Computed values

CdBa2PoO6 (Fm-3m), substitutional nitrogen on the oxygen site (NO), 1/24 substitution by DFT (r2SCAN) -> total spin magnetic moment of the cell 1.074 μB, maximum site-projected spin moment 0.801 μB
ZnMn3F8 (C222) by hybrid DFT (HSE06) (remark: not the ground state) -> calculated width of the largest electronic gap close to E_F 3.808 eV, calculated HOMO-LUMO gap 3.808 eV, maximum site-projected spin moment 4.496 μB
CdHgSSe (Cm), neutral Cd-on-Hg antisite (next to 3 S and 1 Se), 32-atom cell, from the pure elements by DFT-PBEsol -> formation enthalpy -0.83 eV
RhIrFeSc (F-43m), (110) facet, t_film = 4.4 Å by DFT-PBEsol -> specific surface energy 1.73 J m-2
Ag3Mg4 (I4/mmm) by DFT-PBEsol -> E_form -0.22 eV per atom
CsICl6 (R-3m), (11-20) facet, t_film = 10.0 Å by DFT (r2SCAN) -> calculated band gap E_g 2.45 eV
Fe5B2Si (I4/mcm) by r2SCAN+rVV10 -> electronic DOS in a window of about ±0.4 eV centered on the Fermi energy 0.537 states/eV per atom, degree of spin polarisation around E_F -41.63 %, maximum site-projected spin moment 2.593 μB
Ni (Fm-3m), (111) surface, 6.0 Å film by DFT-PBEsol -> work function φ 5.18 eV; vs measured: work function = 5.22 eV (fcc, single crystal, (111) face, thermionic emission)